DFT results

Calculations on a (010)-oriented surface of vanadium tungsten molybdenum silicide VWMo2Si8 [Cmm2] (thickness t = 7.8 Å) with r²SCAN+rVV10+SOC yield an electron work function of 4.5 eV.
Calculations on Y4AsP2Sb [Cmmm] with HSE06 yield a theoretical E_gap of 0.0 eV.
With N12-SX, we obtain for a neutral vacancy on the Mn sublattice (V_Mn) in magnesium manganese nitride Mg3MnN3 [P3] (calculated in a cell of 42 atoms) a theoretical occupied-unoccupied gap of 1.273 eV, a total spin moment per cell of 1 Bohr magnetons and a maximum spin magnetic moment on a single atom of 1.716 Bohr magnetons.
With r2SCAN, we obtain for a C-for-N substitution (C_N) (site 2 of 3) in chromium nitride Cr3N2 [C2/m] (1 out of 18) a DOS near E_F (about ±0.4 eV) of 0.776 states/eV per atom.
Calculations on a neutral B interstitial in WMoCu2Al8 [P312] (36-atom cell) with PBEsol yield a DOS near E_F (about ±0.4 eV) of 0.485 states/eV per atom.
Calculations on the HoOH(110) surface [F-43m] (thickness t = 5.5 Å) with PBEsol yield a net magnetic moment μ of 1.3 μB/atom.
Calculations on Ti2SnS4Te2 [Cm] with LDA yield a formation energy of -0.9 eV per atom.
Calculations on the Nb-Mo-Cr compound Nb4Mo3Cr [P4/mmm] with HSE12 yield a theoretical E_gap of 0.0 eV.